orthorhombic LaCo5Ge3 (Cmcm)
functional: r2SCAN meta-GGA
lanthanum 5d density of states at the Fermi energy per eV per lanthanum atom: 0.30
lanthanum 4f density of states at the Fermi energy per eV per lanthanum atom: 0.050
cobalt 3d density of states at the Fermi energy per eV per cobalt atom: 0.46
germanium 4s density of states at the Fermi energy per eV per germanium atom: 0.021
germanium 4p density of states at the Fermi energy per eV per germanium atom: 0.14

monoclinic Sc2Zr3Fe2 (C2/m)
functional: r2SCAN meta-GGA
resistivity–mean free path product along the worst axis: 60.1 ×10⁻¹⁶ Ω m²

trigonal LiPbInCl6 (P-31c)
functional: r2SCAN+rVV10
principal EFG component V_zz at the Li site: 0.00 ×10²¹ V/m²
principal EFG component V_zz at the Pb site: -1.56 ×10²¹ V/m²
EFG asymmetry (Pb): 0.00
principal EFG component V_zz at the In site: 0.37 ×10²¹ V/m²
EFG asymmetry (In): 0.00
magnitude of e²qQ/h at the In site: 6.91 MHz

monoclinic ordered In0.2Ga0.4Al0.4 (C2/m)
functional: r2SCAN meta-GGA
real part of the dielectric constant at a wavelength of 633 nm: -31
ε_2 at 633 nm: 53

TaNb4V (P4/mmm)
functional: r2SCAN meta-GGA
volume: 17.5 Å³ per atom

tetragonal Hf4RuCu (P4/mmm)
functional: r2SCAN meta-GGA
electronic density of states at the Fermi level N(E_F): 0.67 per eV per atom

orthorhombic Fe2Ni5Ga (Fmmm)
functional: r2SCAN meta-GGA
volume scaling exponent of the magnetic moment: 0.64
bulk modulus (K): 196 GPa

triclinic Er6CoBr10 (P-1)
functional: r2SCAN+rVV10
total magnetic moment μ_tot excluding 4f electrons: 1 μB per formula unit
μ₀M (excl. 4f moments): 0.024 T